Computed values

Within transition-state theory on rev-vdW-DF2//r2SCAN+rVV10, the reaction Ru(PhEt)(Et-chd) → Ru(PhEt)* + Et-chd (Ru(PhEt)(Et-chd) = (1-ethyl-1,4-cyclohexadiene)(ethylbenzene)ruthenium) at a full inhibitor layer of (dimethylamino)trimethylsilane (bound by SiMe3(NMe2) + H* → SiC3H9* + C2H7N; 2.8 per nm²) on amorphous SiO2 with 4.1×10¹⁴ OH/cm² (1.45 nm² cell, gas at 10 Pa) (remark: not checked against measurements; a higher saddle may lie on the way; crowded by its periodic images; from a constrained structure, not a true saddle; one patch of a glass that a learned potential made; other bonds change too; the constraint may raise the top; the slab has a lower form; the top is only rough; with estimated vibrations) is found to have a log10 of the site-normalised net rate (s⁻¹) at 150 °C, parallel reactions not considered of -46.9, a log10 of the site-normalised net rate (s⁻¹) at 250 °C, parallel reactions not considered of -38.3 and a log10 of the site-normalised net rate (s⁻¹) at 350 °C, parallel reactions not considered of -32.5.